Computed values

Formula, Space group, System, Theory, Result
yttrium copper boride (YCu3B2), No. 191, -, PET-OMat-S (machine-learned potential), lowest zone-center optical phonon frequency (negative if imaginary) 100.5 cm-1
Al4NP3, No. 115, -, SG4, lowest zone-center optical phonon frequency (negative if imaginary) 99.68 cm-1
intermetallic Ba2SrMg, No. 216, -, MACE-MPA-0 (machine-learned potential), lowest zone-center optical phonon frequency (negative if imaginary) 63.70 cm-1
intermetallic CoNi2, No. 139, -1% isotropic strain within the (001) plane, SevenNet-0 (machine-learned potential), lowest zone-center optical phonon frequency (negative if imaginary) 160.4 cm-1
sodium copper carbide (NaCuC2), No. 123, +1% [100] uniaxial strain, GGA-PBEsol, lowest zone-center optical phonon frequency (negative if imaginary) 93.07 cm-1
RhSrGeSi2, No. 107, -, HSEsol, lowest zone-center optical phonon frequency (negative if imaginary) 122.8 cm-1
calcium zirconium tin nitride (Ca2ZrSnN4), No. 10, at 2 gigapascals, MACE-MPA-0 (machine-learned potential), lowest zone-center optical phonon frequency (negative if imaginary) 96.14 cm-1
In4As2NP, No. 8, +1% [001] uniaxial strain, MACE-MPA-0 (machine-learned potential), lowest zone-center optical phonon frequency (negative if imaginary) 46.55 cm-1
rubidium scandium oxide (RbScO2), No. 122, at 3 gigapascals, r²SCAN, lowest zone-center optical phonon frequency (negative if imaginary) 86.70 cm-1; one-third of the trace of the high-frequency dielectric tensor 3.127; orientationally averaged refractive index in the long-wavelength limit 1.768; linear birefringence (e-ray index minus o-ray index) -0.048
CsCl-type CoSi, Pm-3m, -0.5% uniaxial strain along [001], GGA-PBEsol, lowest zone-center optical phonon frequency (negative if imaginary) 280.2 cm-1
yttrium scandium oxide (Y3ScO6), No. 148, -, r²SCAN+D3(BJ), lowest zone-center optical phonon frequency (negative if imaginary) 107.6 cm-1; one-third of the trace of the high-frequency dielectric tensor 3.861; orientationally averaged refractive index in the long-wavelength limit 1.965; linear birefringence (e-ray index minus o-ray index) -0.019
InCuSiSe4, No. 82, -, r²SCAN, lowest zone-center optical phonon frequency (negative if imaginary) 62.76 cm-1; one-third of the trace of the high-frequency dielectric tensor 7.496; orientationally averaged refractive index in the long-wavelength limit 2.738